Computed values

Within AM05, a neutral Sn vacancy defect (v_Sn) (4-fold site) in calcium rhodium tin antimonide (Ca2Rh4Sn3Sb) (space group #115) (30-atom cell) is found to have a density of states within about 0.4 eV of the Fermi level of 0.543 states/eV per atom. CaGa4O7 (space group C2/c) was studied in DFT-LDA, where its calculated widest gap near the Fermi level equals 2.601 eV and its calculated gap between filled and empty levels equals 2.601 eV. Within DFT (r2SCAN), an As-on-Sn substitution (As_Sn) in Ba5In2Sn intermetallic (space group #69) (1 in 4) is found to have a lattice constant a of 12.64 Å, a lattice constant b of 12.67 Å, a lattice constant c of 17.41 Å, a mean distance from the doped site to its 8 nearest neighbours of 3.599 Å and a change in volume per atom of -2.005 %. Within PET-MAD-S 1.6 (machine-learned potential), LaRu intermetallic (space group #194) is found to have a lowest optical phonon at the zone centre (negative if imaginary) of -29.64 cm⁻¹.